formula  symmetry  theory  remark  result
MgCdGe$_{2}$As$_{4}$  I$\bar{4}$, tetragonal  HSE06 + SOC  -  S$_{undoped}$(600 K) with DOS scattering -920 μV/K; S$_{undoped}$(900 K) with DOS scattering -612 μV/K
CaBi$_{2}$Se$_{4}$  R$\bar{3}$m, rhombohedral  r2SCAN + SOC  The undoped crystal's own electrons and holes change the coefficient by 10 μV/K or more up to 10¹⁸ per cm³ at 600 K and up to 10¹⁹ at 900 K, and the second set's often at heavier doping and lower temperature too. Those values, of which some even have their sign reversed, hang on the gap, and on giving electrons and holes the same relaxation time. r2SCAN usually makes a gap too narrow. HSE06 gives these bands a gap of 0.58 eV  S$_{undoped}$(300 K) with DOS scattering -505 μV/K; S$_{undoped}$(600 K) with DOS scattering -299 μV/K; S$_{undoped}$(900 K) with DOS scattering -209 μV/K